First-principles data

DFT (LDA) predicts that GeSiW (Cm, #8) (uniaxial strain ε = +2% along [010]) has a D(E) averaged from about 0.2 eV below to about 0.2 eV above EF of 0.161 states/eV per atom.
DFT (r2SCAN) gives GaAlNAs (Pmm2) (on the lattice of GaAlNP) a D(E) averaged from about 0.2 eV below to about 0.2 eV above EF of 0.087 states/eV per atom.
PW91 gives MoN₂Ti (P3̄m1, #164) a D(E) averaged from about 0.2 eV below to about 0.2 eV above EF of 0.303 states/eV per atom and a mean carrier speed at the Fermi energy of 3.540 10⁵ m/s.
DFT (PBE) gives RbKDy2S4 (C2/m) (-3% biaxial strain in the (001) plane, other dimensions held) a D(E) averaged from about 0.2 eV below to about 0.2 eV above EF of 1.190 states/eV per atom, a spin polarization around the Fermi energy of -100 %, a max. atomic spin moment ms of 4.817 μ_B, an energy relative to the unstrained structure of 16.68 meV atom⁻¹ and a mean in-plane stress (negative in compression) of -3.587 GPa.